{"compound": "ZrNiSi", "space_group": "Pnma", "method": "DFT (r2SCAN)", "ρ_calc [g cm⁻³]": 6.64, "ΔE vs. competing phases [meV per atom]": -36, "atomisation energy per atom [eV per atom]": 5.94, "density of states at the Fermi level [per eV per atom]": 0.16}
{"compound": "Zr7Sn15TcSbO48", "space_group": "P1", "method": "DFT (r2SCAN)", "ΔH_f [eV per atom]": -2.27}
{"compound": "Fe3Co", "space_group": "P4/mmm", "system": "(100) slab", "method": "DFT (r2SCAN)", "specific surface energy [J/m^2]": 2.66}
{"compound": "BeZrI6", "space_group": "Cm", "system": "(010) slab", "method": "DFT (r2SCAN)", "specific surface energy [J/m^2]": 0.02}
{"compound": "TaMnCu6", "space_group": "Fm-3m", "method": "DFT (r2SCAN)", "ΔH_f [eV per atom]": 0.21}
{"compound": "Hf5O9S", "space_group": "P21/c", "method": "DFT (r2SCAN)", "ρ_calc [g cm⁻³]": 9.88, "ΔE vs. competing phases [meV per atom]": 32, "atomisation energy per atom [eV per atom]": 7.59}
{"compound": "PbZn6In8Se20", "space_group": "I-4", "method": "r2SCAN+rVV10", "atomic volume [Å³/atom]": 26.6}
{"compound": "CaBe2N2", "space_group": "I4/mcm", "method": "DFT (r2SCAN)", "atomic volume [Å³/atom]": 10.7}
{"compound": "NaTlIn2Se4", "space_group": "R-3m", "method": "hybrid DFT (HSE06)", "calculated E_g [eV]": 1.08}
{"compound": "Cs3Mg2F7", "space_group": "I4/mmm", "method": "hybrid DFT (HSE06)", "calculated E_g [eV]": 8.77}
{"compound": "KMo3Se3", "space_group": "P6_3/m", "method": "r2SCAN+rVV10", "ρ_calc [g cm⁻³]": 5.91, "ΔE vs. competing phases [meV per atom]": -113, "atomisation energy per atom [eV per atom]": 4.67}
{"compound": "ReAu11Bi6Sb12Te6", "space_group": "P-3", "system": "(10-11) slab", "method": "the study of adsorption in HSE06+D4 (starting from r2SCAN's structures)", "E_ads of COOH (HSE06+D4) [eV]": -0.89, "adsorption energy of COOH relative to that of HCOO at the HSE06-D4 level [eV]": 0.42}
{"compound": "CrPO4", "space_group": "Pnma", "method": "hybrid DFT (HSE06)", "calculated E_g (direct) [eV]": 4.49}
{"compound": "Ta6Ni11CuHg2", "space_group": "P4mm", "method": "DFT (r2SCAN)", "ρ_calc [g cm⁻³]": 13.19, "atomisation energy per atom [eV per atom]": 5.40, "density of states at the Fermi level [per eV per atom]": 0.405}
{"compound": "Li3Ni2Zn8", "space_group": "I-43m", "method": "RPBE", "remark": "+0.84 eV on another face", "ΔE_H* − ΔE_OH* from RPBE [eV]": 0.26}
{"compound": "Cs2GaAlSe4", "space_group": "C2", "method": "the study of doping limits (r2SCAN, against HSE06's band edges)", "p-type doping limit above the VBM [eV]": -0.29}
{"compound": "NbFeAl", "space_group": "Imma", "method": "DFT (r2SCAN)", "largest site-resolved magnetic moment [Bohr magnetons]": 2.36, "magnetization [T]": 0.00, "magnitude of the spin polarisation P at the Fermi energy [%]": 0.00, "lowest energy among non-FM spin configurations, referenced to FM [meV per magnetic atom]": -8}
{"compound": "Ag2Ta4O11", "space_group": "R-3c", "system": "neutral O vacancy", "method": "hybrid DFT (HSE06)", "M_tot(with vacancy) − M_tot(pristine) [Bohr magnetons]": 0.00}
{"compound": "YVO4", "space_group": "I41/amd", "system": "(310) surface", "method": "r2SCAN+rVV10", "specific surface energy [J/m^2]": 0.97}
{"compound": "CuPt-ordered InGaAs2", "space_group": "R3m", "method": "DFT (r2SCAN)", "K_0 [GPa]": 63}
{"compound": "Mg6Hf9N16", "space_group": "C2/m", "method": "hybrid DFT (HSE06)", "calculated E_g [eV]": 1.98}
{"compound": "Ag9Au17Te", "space_group": "Imm2", "method": "DFT (r2SCAN)", "K_0 [GPa]": 127}
{"compound": "Co2SiB2", "space_group": "Cmmm", "method": "DFT (r2SCAN)", "G [GPa]": 79, "Young's modulus (Y) [GPa]": 217}
{"compound": "Sr8Ti7GeO24", "space_group": "Pm-3m", "method": "DFT (r2SCAN)", "atomic volume [Å³/atom]": 11.8}
{"compound": "TiVB3", "space_group": "Cmcm", "system": "(111) slab", "method": "DFT (r2SCAN)", "workfunction [eV]": 4.41}
{"compound": "Rb2MgBr4", "space_group": "I4/mmm", "method": "r2SCAN+rVV10", "atomic volume [Å³/atom]": 33.4}
{"compound": "AlPS4", "space_group": "P2_1/c", "method": "r2SCAN+rVV10", "ρ_calc [g cm⁻³]": 2.12, "ΔE vs. competing phases [meV per atom]": 28, "atomisation energy per atom [eV per atom]": 3.92}
{"compound": "Sc3TaO7", "space_group": "Cmcm", "method": "DFT (r2SCAN)", "ρ_calc [g cm⁻³]": 5.64, "atomisation energy per atom [eV per atom]": 7.17}
{"compound": "Li12Cu10Te11", "space_group": "P1", "method": "r2SCAN+rVV10", "ρ_calc [g cm⁻³]": 5.70, "ΔE vs. competing phases [meV per atom]": 31, "atomisation energy per atom [eV per atom]": 3.32}
{"compound": "CsRh4Ga2Ge2", "space_group": "I4/mmm", "method": "r2SCAN+rVV10", "ρ_calc [g cm⁻³]": 7.84, "ΔE vs. competing phases [meV per atom]": 66, "atomisation energy per atom [eV per atom]": 4.77, "density of states at the Fermi level [per eV per atom]": 0.40}
{"compound": "ZrAs2", "space_group": "I4/mcm", "system": "(110) slab", "method": "DFT (r2SCAN)", "workfunction [eV]": 5.34}
{"compound": "Li2Ni2Ga3", "space_group": "Cmmm", "method": "DFT (r2SCAN)", "ΔH_f [eV per atom]": -0.29}